First-principles data

monoclinic ordered In0.5Ga1.5O3 in Cm, F(O) defect (site 6 of 6), sublattice concentration 1/18 / PBE / substitutional energy: 0.08 eV
rhombohedral InAg3O2 in R-3m, Mg(In) defect, sublattice concentration 1/4 / r2SCAN (remark: doubtful: it includes the strain energy of another functional's geometry) / substitutional energy: -1.73 eV
pyrite iron disulfide, Ir(Fe) defect, sublattice concentration 1/8 / LAK (remark: doubtful: it includes the strain energy of another functional's geometry) / substitutional energy: 0.12 eV
Si5Ge4Sn in Imm2, S substituting for Ge (next to 4 Ge), 1 in 20 / PBE / substitutional energy: 1.24 eV
trigonal BiSb2Te3 in P3m1, Se(Te) defect (site 2 of 6), sublattice concentration 1/18 / PBE+D3(BJ) / substitutional energy: -0.11 eV
hexagonal ZrSe in P63/mmc, Hf(Zr) defect, sublattice concentration 1/18 / r2SCAN (remark: doubtful: it includes the strain energy of another functional's geometry) / substitutional energy: 0.51 eV
ZrPtSi2 in Pmn21, Cu substituting for Pt, 1 in 8 / PET-OMAD-S (machine-learned potential) / substitutional energy: 1.42 eV
rhombohedral CSi7 in R3, As(Si) defect (site 3 of 3), sublattice concentration 1/28 / SevenNet-l3i5 (machine-learned potential) / substitutional energy: -0.01 eV